optB88-vdW run on In3Ge [I4/mmm], on the lattice of In3Sn finished: ⟨vF⟩ = 9.142 10⁵ m/s
r²SCAN run on TiHfZrO [Immm, No. 71] finished: ρ = 8.628 g/cm^3, average nearest-neighbour interatomic distance = 2.187 angstrom, unit-cell edge length a = 4.784 angstrom, lattice parameter b = 6.183 angstrom, unit-cell parameter c = 8.682 angstrom, average distance d_avg from Ti to the 2 nearest atoms = 2.075 angstrom